[r2SCAN with hybrid band edges] GaN channel with a B2Hf2O7 dielectric (remark: a learned potential made the glass): valence band offset ΔEv (positive if lower in B2Hf2O7) = 1.37 eV
[r2SCAN+rVV10 with HSE06 band edges] monoclinic AlNbO4(20-1) with a chalcopyrite AgGaTe2(110) overlayer: valence band offset ΔEv (positive if lower in AlNbO4) = 2.55 eV, conduction band offset ΔEc (positive if lower in AlNbO4) = -1.50 eV
[DFT (r2SCAN)] MgAl3 (Pm-3m): energy liberated by reaction with solid Al = 0.00 eV per Al atom, first-step aluminum uptake by weight of starting material = 0.0 %
[r2SCAN+rVV10] bcc Ta(110) deposited on half-Heusler LiAlSi(110) (remark: this method failed a lab check: work of separation): ideal work of separation = 3.12 J/m²
[r2SCAN+rVV10 with HSE06 band edges] cubic CsPbBr3(100) with a trigonal PtS2(0001) overlayer: valence band offset ΔEv (positive if lower in CsPbBr3) = -0.998 eV, conduction band offset ΔEc (positive if lower in CsPbBr3) = -0.820 eV
[r2SCAN+rVV10] Ag(111) in contact with YTaO4(−111) (M′-fergusonite type): interfacial distance = 2.33 Å
[r2SCAN+rVV10] half-Heusler YPtSb(110) deposited on cubic Ar(110): ideal work of separation = 0.132 J/m², shortest nearest-neighbour distance across the interface = 3.10 Å, interface dipole = 0.673 eV
[r2SCAN+rVV10] fcc Au(100) deposited on hexagonal CdSe(10-10), fit 4 (remark: this method failed a lab check: work of separation): ideal work of separation = 0.973 J/m²
[r2SCAN+rVV10] orthorhombic Sc2S3(001) deposited on orthorhombic Gd3NbO7(100): ideal work of separation = 2.21 J/m², shortest nearest-neighbour distance across the interface = 2.02 Å, interface dipole = 3.22 eV
[r2SCAN+rVV10] cubic Ir(110) deposited on orthorhombic Ag2SO4(111) (remark: this method failed a lab check: work of separation): ideal work of separation = 1.90 J/m²
[r2SCAN+rVV10] orthorhombic PtGe(101) deposited on cubic BAs(110): shortest nearest-neighbour distance across the interface = 2.03 Å, interface dipole = -0.344 eV
[r2SCAN+rVV10] cubic LaRh2(110) deposited on cubic TiN(100): ideal work of separation = 2.34 J/m², shortest nearest-neighbour distance across the interface = 2.05 Å, contact potential = 1.06 eV
[r2SCAN+rVV10 with HSE06 band edges] CaI2 on MoSTe: conduction band offset ΔEc (positive if lower in MoSTe) = 0.804 eV
[r2SCAN+rVV10] LaI3 bilayer: W_sep = 0.221 J/m², interlayer shear stiffness = 12.1 GPa/nm, interlayer gap d_gap (nucleus to nucleus) = 2.20 Å
[r2SCAN+rVV10 with HSE06 band edges] rhombohedral Ga2O3(01-12) with an orthorhombic MgSiN2(010) overlayer: valence band offset ΔEv (positive if lower in Ga2O3) = 0.895 eV, conduction band offset ΔEc (positive if lower in Ga2O3) = 1.85 eV
[r2SCAN+rVV10] hexagonal PtSb(10-11) deposited on cubic PbSe(100): shortest nearest-neighbour distance across the interface = 2.51 Å, interface dipole = 0.768 eV